| Formula | Symmetry | Case | Theory | Remark | Result |
|---|---|---|---|---|---|
| O interstitial in an amorphous In-Ga mixed oxide (In:Ga = 3:1 by moles of metal) | - | site whose relaxed q = 0 state is a peroxy group, bonds in Å: first O to Ga 1.96 and In 2.20, second O to Ga 1.88 and In 2.56 | DD-PBE0 | a learned potential made the glass; not checked against measurements, and a related check on crystals missed; one site in one model | charge-state transition level (0/-2) under the CBM 0.99 eV; charge-state transition level (0/-2) referenced to the VBM 2.02 eV |
| amorphous SiO2 with 4.1 OH per nm² | - | reaction O-[C4H12NSi]* + Ru(EtCp)(dmpd) → O-Ru(EtCp)* + [C4H12NSi]dmpd (Ru(EtCp)(dmpd) = (2,4-dimethylpentadienyl)(ethylcyclopentadienyl)ruthenium) at a full inhibitor layer of bis(dimethylamino)dimethylsilane (bound by SiMe2(NMe2)2 + H* → SiC4H12N* + C2H7N; 2.1 per nm²), 1.45 nm² cell, gas at 10 Pa | transition-state theory on optB88-vdW//r2SCAN+rVV10 | not checked against measurements; from a constrained structure, not a true saddle; one patch of a glass that a learned potential made; the slab has a lower form; with estimated vibrations | log10[k(250 °C)/s⁻¹] for the adsorbed precursor state reacting -24.8 |
| Al(CH3CH(CH2)CH3)I2 adsorbed on Al/Sc-terminated Al3Sc(111) | - | - | rev-vdW-DF2 | some starts fell apart, so it may be short-lived | nearest-neighbor distance from adsorbate Al to surface Al 2.63 Å; closest Al(ads)–Sc(surf) contact 3.17 Å; closest I(ads)–Sc(surf) contact 3.02 Å; closest I(ads)–Al(surf) contact 3.25 Å; Al–C bond distance in the adsorbate 2.00 Å; maximum C-C bond length within the adsorbate 1.54 Å |
| monoclinic ZrO2 | P2_1/c | H_{i}-V_{O} complex, charge -1, at a 4-fold site of O, C1 symmetry, local vibrational mode: the highest of 2 | r2SCAN | the structure may be metastable in r2SCAN | wave number within the harmonic approximation 1447 cm-1; harmonic vibrational frequency (72-site supercell, single k-point) 1444 cm-1; harmonic frequency with the defect's H replaced by D 1032 cm-1 |